Simulation summary

RPBE predicts that tetragonal Zr2Al (I4/mcm, tetragonal) (remark: not checked against measurements) has an electron-phonon coupling constant λ of 0.578, a transport electron-phonon coupling constant λ_tr (along a) of 0.561, a transport electron-phonon coupling constant λ_tr (along c) of 0.620 and a logarithmic average phonon energy ω_log of 13.7 meV.
LDA gives wurtzite AlN doped with 41.7% Sc on the cation sites ((0001) film at +2% biaxial strain, one quasi-random Al28Sc20N48 cell) (remark: the same calculation in r2SCAN+rVV10 missed its lab check) an optical permittivity perpendicular to c of 5.68 and an optical permittivity along c of 6.20.